Calculated properties

| crystal | case | method | remark | result |
|---|---|---|---|---|
| α-cristobalite SiO2(101) surface with a single-silanol density of 4.9 nm⁻² | reaction O-SiH(NMe2)2* + O3 → O-SiH(NMe2)(NMeCH2-OOOH)* (oxidant's insertion; following O-H* + SiH(NMe2)3 → O-SiH(NMe2)2* + HNMe2; the grafted Si is bonded to one O of the surface), 1.63 nm² simulation cell | r2SCAN+rVV10 | not checked against measurements; a higher saddle may lie on the way; one determinant describes ozone poorly; the saddle covers only a later part of the step; the saddle may be that of another motion | forward barrier from the beginning of the reaction path 0.03 eV; ΔE‡ measured from the infinitely separated reactants -1.46 eV; reverse barrier 0.86 eV; max(E_j − E_i) over all states i and later states j of the reaction path 0.03 eV |
| Cl-covered Si(001)-2×1 with rebonded SB steps | reaction GeH4(g) + Cl* → GeH3* + HCl(g) (exchange with a surface group; the two bonds swap partners) at a surface Si atom that is rebonded to a step, 4.73 nm² cell | ωB97M-V//r2SCAN+rVV10 | not checked against measurements | activation barrier relative to the adsorbed state 1.93 eV; ΔE‡ measured from the infinitely separated reactants 1.61 eV; reverse barrier height with respect to the products in their adsorbed state 1.26 eV; max(E_j − E_i) over all states i and later states j of the reaction path, including the desorbed state 1.93 eV |